Calculations on a (31-1) slab of Ti5Ga2 (space group #11) with DFT-PBEsol yield a surface energy σ of 2.1 J m-2.

Calculations on a (100) slab of Ba2O (space group #129) with r2SCAN+rVV10 yield a surface energy σ of 0.4 J m-2.

With r2SCAN+rVV10, we obtain for a (01-13) slab of Li2HoYTe4 (space group #156) a surface energy σ of 0.5 J m-2.

Calculations on a (111) slab of Ba4Rh6O19 (space group #197) with DFT-r2SCAN yield a surface energy σ of 0.9 J m-2.

Calculations on a (100) slab of Ti3Co4Sb3 (space group #44) with DFT-r2SCAN yield a surface energy σ of 1.5 J m-2.

Calculations on a (0001) slab of Ni45Ag14Ge16 (space group #147) with DFT-r2SCAN yield a surface energy σ of 0.8 J m-2.

With DFT-r2SCAN, we obtain for the (0001) surface of Ti13Ir8Sn3O4 (space group R-3m) a surface energy σ of 1.6 J m-2.

With DFT-r2SCAN, we obtain for the (001) surface of Ba5SrMg2Si4O16 (space group C2) a surface energy σ of 0.8 J m-2.

With DFT-r2SCAN, we obtain for a (0001) slab of Li2AgIn4Rh5F30 (space group #147) a surface energy σ of 0.3 J m-2.

Calculations on the (010) surface of Hf2NbRh2B3 (space group Cmcm) with DFT-PBEsol yield a surface energy σ of 1.8 J m-2.

With DFT-PBEsol, we obtain for a (01-15) slab of N-phase NaNbO3 a surface energy σ of 1.0 J m-2.

Calculations on a (211) slab of Th3Pt3Sb4 (space group #220) with DFT-r2SCAN (remark: may be polar) yield a surface energy σ of 1.3 J m-2.

Calculations on a (010) slab of Tl2Ir2O7 (space group #74) with DFT-r2SCAN yield a surface energy σ of 1.2 J m-2.

Calculations on a (11-1) slab of monoclinic ZrMo2O8 (space group #15) with DFT-r2SCAN yield a surface energy σ of 0.6 J m-2.

With DFT-r2SCAN, we obtain for a (10-11) slab of Be4GeSi2BC3N (space group #160) (remark: may be polar) a surface energy σ of 2.1 J m-2.

Calculations on the (110) surface of Y2ThSiON4 (space group Fmm2) with DFT-r2SCAN yield a surface energy σ of 1.7 J m-2.

With r2SCAN+rVV10, we obtain for a (011) slab of LiMgMnIn13GaAs16 (space group #5) a surface energy σ of 0.7 J m-2.

Calculations on a (001) slab of CrOF (space group #59) with r2SCAN+U+rVV10 yield a surface energy σ of 0.2 J m-2.

With DFT-r2SCAN, we obtain for a (11-23) slab of Ni2ZnSi3 (space group #160) (treated as non-magnetic) a surface energy σ of 1.5 J m-2.

Calculations on a (101) slab of TbNiIrAs2 (space group #129) (treated as non-magnetic) with DFT-r2SCAN yield a surface energy σ of 1.1 J m-2.

With DFT-r2SCAN, we obtain for a (11-1) slab of CeMgZr3N6 (space group #11) a surface energy σ of 1.4 J m-2.

With DFT-r2SCAN, we obtain for a (11-23) slab of Sc2Co3Ga (space group #194) a surface energy σ of 2.0 J m-2.

With DFT-r2SCAN, we obtain for a (110) slab of LaNi4Ru (space group #65) a surface energy σ of 1.8 J m-2.

With r2SCAN+rVV10, we obtain for the (100) surface of LiF (space group Fm-3m) a surface energy σ of 0.5 J m-2. As measured, it has a surface energy of 0.34 J/m² ((100) face, 298 K).